clean MgO(100), surface Mg atom (bonded to 5 O, and to Cl of the adsorbate; 0.1 Å above the adsorbate-free surface's top heavy atom) beside the adsorbed product of the step TiCl4 → TiCl3* + Cl*, coverage 0.71 per nm² by r²SCAN+rVV10 (remark: the product may have lower forms) → minimum Mg–O bond length 2.04 angstrom, d_max(Mg–O) 2.23 angstrom, interatomic distance of the Mg-Cl bond (substrate to adsorbate) 2.60 angstrom